Computed values

## amorphous Al$_{2}$O$_{3}$ with 7.2 OH per 100 Å² of surface, reaction [CH3S]* + MoO2Cl2 → Cl* + [CH3S]MoO2Cl at a full inhibitor layer of methanethiol (bound by MeSH + OH* → CH3S* + H2O; 4.5 per nm²), 1.11 nm² of surface per supercell
r2SCAN+rVV10 results
remark: an unconfirmed saddle; one patch of a glass that a learned potential made; the slab has a lower form
Bader charge of the reacting Al atom at the transition state: 2.56 e
Bader charge of the reacting S atom at the transition state: -0.47 e
Bader charge of the reacting Mo atom at the transition state: 2.37 e
Bader charge of the reacting Cl atom at the transition state: -0.73 e

## bare AlN(10-10), reaction SiMe3(NMe2) → SiMe3* + NMe2* (dissociative adsorption), 0.93 nm² cell
r2SCAN+rVV10 results
Bader charge of the reacting Al atom at the transition state: 2.50 e
Bader charge of the reacting Si atom at the transition state: 2.90 e